DFT results

Zr2CN (P63/mmc) | GGA-PBEsol | volume: 12.6 Å³/atom
Ag2LaSrSi2 (#164) | SevenNet-0 (machine-learned potential) | softest optical mode frequency at q = 0 (negative if unstable): 67.55 cm^-1
MgCd2S2Se (Imm2) | GGA-PBEsol | enthalpy of formation: -0.85 eV/atom
Hg3Sb2AsP3 (#157) | r²SCAN+D3(BJ) (remark: doubtful: the gap is so narrow that the bands may be crossed or inverted) | computed band gap Eg: 0.09 eV
LaCoH6 (R-3m), -1.5% biaxial strain in the (0001) plane, other dimensions held | PBE0 | computed smallest direct gap: 4.092 eV
Cd3S2Se (#15) | HSE | computed band gap Eg: 0.74 eV
AuAg3TeSe (#146), (0001)-plane biaxial strain: +1.6% | GGA-PBEsol | total energy per atom referenced to zero strain: 3.327 meV per atom | average of the two in-plane principal stresses (tension taken as positive): 1.423 GPa
Na2AlF5 (P4/mmm) | MS0 | volume: 13.2 Å³/atom